Computed values

At the HSE06 level, RuLaSrBaO6 in F-43m, No. 216 (remark: not the ground state) shows a calculated energy band gap of 2.2 eV.
At the evGW@r2SCAN level, Mo2VReTe8 (molybdenum vanadium rhenium telluride) in Imm2, No. 44 (ε_biax = +1% in the (010) plane) shows a calculated energy band gap of 0.8 eV.
At the RS-DDH level, CsNa2TaSe3O in Cm (at 1 GPa) shows a calculated energy band gap of 4.2 eV.
At the HSE06 level, Cu2Ga2SeTe3 in Amm2 shows a calculated energy band gap of 0.0 eV.